MACE-MPA-0 (machine-learned potential) gives ordered Cs₁.₅Li₁.₅As [#166] a Voigt–Reuss–Hill shear modulus of 6.57 GPa, a VRH-averaged elastic modulus E of 17.20 GPa, an elastic tensor component C11 of 23.23 GPa, an elastic tensor component C12 of 7.99 GPa, an elastic tensor component C13 of 11.93 GPa and an elastic tensor component C33 of 26.20 GPa.
MACE-MPA-0 (machine-learned potential) predicts that BaPt₂Zn₄ [#139] has a Voigt–Reuss–Hill shear modulus of 27.90 GPa, a VRH-averaged elastic modulus E of 75.87 GPa, an elastic tensor component C11 of 132.5 GPa, an elastic tensor component C12 of 87.09 GPa, an elastic tensor component C13 of 41.14 GPa and an elastic tensor component C33 of 208.8 GPa.
LC-ωPBE predicts that NaLi₂MoF₆ [#148] has a Voigt–Reuss–Hill shear modulus of 24.80 GPa, a VRH-averaged elastic modulus E of 64.39 GPa, an elastic tensor component C11 of 83.12 GPa, an elastic tensor component C12 of 30.69 GPa, an elastic tensor component C13 of 37.64 GPa and an elastic tensor component C33 of 105.8 GPa.
PET-MAD-S 1.6 (machine-learned potential) predicts that Hg₈S₆TeSe [#6] has a Voigt–Reuss–Hill shear modulus of 12.99 GPa, a VRH-averaged elastic modulus E of 35.90 GPa, a maximum phonon frequency at Γ (simulation cell) of 268.1 1/cm, a formation energy referenced to the Pmn21 phases of Hg₄S₃Se and Hg₄S₃Te of 1.455 meV atom⁻¹, a Voigt-Reuss-Hill Poisson ratio ν_VRH of 0.382 and a longitudinal acoustic velocity (polycrystalline average) of 3.008 km/s.